Simulation summary

Formula	Symmetry	Case	Method	Remark	Result
transition state 2 for aqueous-phase rupture of the Si–N bond by H₂O with H2SO4 assistance in a Si(NH2)3-N(SiH3)2 cluster representing silicon nitride	-	3 further explicit waters, etchant at 1 mol/L, its parts already together, associative path; at this point: H transfer	B3LYP-D4/C-PCM	-	Si-N distance (bond to the leaving group) 1.742 Å; magnitude of the imaginary frequency 682 cm-1
Al vacancy on Al-terminated D023 Al3Zr(110)	-	ideal cut, lowest-energy termination	r2SCAN + transition-state theory with r2SCAN vibrations	this method missed its lab check on pure metals' adatoms	log10 of the defect's own diffusion coefficient in cm²/s at 300 °C (along [-110]) -13.2; log10 of the surface mass-transport diffusivity δD in cm³/s at 100 °C (along [-110], stoichiometric crystal) -36.7; log10 of the surface mass-transport diffusivity δD in cm³/s at 300 °C (along [-110], stoichiometric crystal) -27.1; log10 of the surface mass-transport diffusivity δD in cm³/s at 400 °C (along [-110], stoichiometric crystal) -24.5
In-Zn-O in the amorphous phase (In:Zn at. ratio 1:5)	-	O atom (bonded to 1 In and 2 Zn; to 1 In and 3 Zn without the defect; 1.52 Å from the defect) at interstitial H (charge -1; as a hydroxyl; nearest metals Zn at 2.4 Å, Zn at 2.5 Å, Zn at 2.5 Å, Zn at 2.6 Å and Zn at 2.7 Å)	LAK on r2SCAN geometries	such values missed their lab check; a learned potential made the glass; metals trap two of the electrons, and in HSE06 such forms are almost never as stable as charge +1; includes a lasting rearrangement of the glass; the sign means little, as η is near 1	quadrupole coupling C_Q of ¹⁷O -3.04 MHz
6.25 cat.% Si-doped tetragonal Hf0.5Zr0.5O2 (P42/nmc) with 1.56% uncompensated O vacancies per O site	-	stress-free, one quasi-random Hf15Zr15Si2O63 cell	r2SCAN+rVV10	the tetragonal cell is distorted, and is tetragonal only on average; the cell is held, and may deform if free	mean Born effective charge of Si 3.86 e; mean Born effective charge of Hf 5.30 e; mean Born effective charge of Zr 5.20 e; mean Born effective charge of O -2.62 e
amorphous In-Zn-O (In:Zn = 2:1) containing one interstitial N2 molecule	-	mean over sites beside voids, Fermi level at the conduction band minimum, against N2 gas	HISS	a learned potential made the glass; not checked against measurements; without dispersion	formation energy (charge 0) 1.35 eV
*CH2 → *CH + *H on the Hf/N-terminated HfN(100) facet	-	-	harmonic transition-state theory on optB88-vdW//rev-vdW-DF2	the same calculation in rev-vdW-DF2 missed its lab check on barriers; the program warned about an electronic state	log10 of the forward rate constant in s⁻¹ (200 °C) -4.7; log10 of the forward rate constant in s⁻¹ (300 °C) -1.6; log10 of the forward rate constant in s⁻¹ (400 °C) 0.5; log10 of the backward rate constant in s⁻¹ (300 °C, per site at unit coverages) 3.6
decomposition IrF3* → IrF2* + F* over Si-terminated IrSi(011), indexed with b < a < c	-	-	harmonic transition-state theory on r2SCAN+rVV10//rev-vdW-DF2	the same calculation in rev-vdW-DF2 missed its lab check on barriers; further bonds break past the saddle	log10 of the forward rate constant in s⁻¹ (200 °C) 11.1; log10 of the forward rate constant in s⁻¹ (300 °C) 11.5; log10 of the forward rate constant in s⁻¹ (400 °C) 11.8; log10 of the backward rate constant in s⁻¹ (300 °C, per site at unit coverages) 2.0
cubic InAs (indium arsenide)	F-43m, #216	Sn substituting for In at an intrinsic stacking fault (ISF) on (111), charge +1	r2SCAN (VASP)	-	Bader charge of Sn (on the site nearest the fault plane) 0.8 e; shortest Sn-As distance (on the site nearest the fault plane) 2.642 Å; displacement of Sn off its site (on the site nearest the fault plane) 0.00 Å; Bader charge of Sn (far from the fault) 0.8 e; shortest Sn-As distance (far from the fault) 2.643 Å; displacement of Sn off its site (far from the fault) 0.01 Å
Pd at the Σ9 (221)[1-10] symmetric tilt grain boundary in fcc Cu	-	substituting for Cu 3.4 Å from the boundary plane, one solute atom per 0.77 nm²	DFT (r2SCAN)	this method missed its lab check	segregation energy from a substitutional site in bulk Cu (negative if bound) -0.01 eV
In-Ga-Zn oxide (amorphous, 4:2:3 metal atomic ratio)	-	Ga atom (bonded to 4 O; 3.26 Å from the defect) at interstitial H (charge -1; as a hydroxyl; nearest metals Zn at 2.4 Å, Ga at 2.5 Å, Zn at 3.0 Å, In at 3.2 Å and Ga at 3.3 Å)	LAK on r2SCAN geometries	such values missed their lab check; a learned potential made the glass; it may ionize in a larger cell; metals trap two of the electrons, and in HSE06 such forms are almost never as stable as charge +1; includes a lasting rearrangement of the glass	quadrupole coupling C_Q of ⁷¹Ga 17.6 MHz
wurtzite AlN with Ca on 4.17% of the cation sites and Hf on 4.17% of the cation sites	-	stress-free, one quasi-random Al44Ca2Hf2N48 cell	r2SCAN+rVV10	-	effective coordination number of Al 4.0; mean bond length of Al 1.896 Å; effective coordination number of Ca 4.0; mean bond length of Ca 2.230 Å; effective coordination number of Hf 4.0; mean bond length of Hf 2.036 Å
(2×1) Si(100) with Br on every dimer atom, one each	-	etch step (*Si)2(*SiBr)SiBr + Br2(g) → (*Si)2SiBr2 + *SiBr2 (Br2 breaking the Si-Si dimer bond), 1.18 nm² cell	rev-vdW-DF2//r2SCAN+rVV10	r2SCAN+rVV10 missed its lab check on barriers; a lower path may exist	activation barrier (from the adsorbed state) 0.90 eV; transition-state energy (relative to the separated reactants) 0.67 eV; overall barrier (largest rise from any state to a later one) 0.94 eV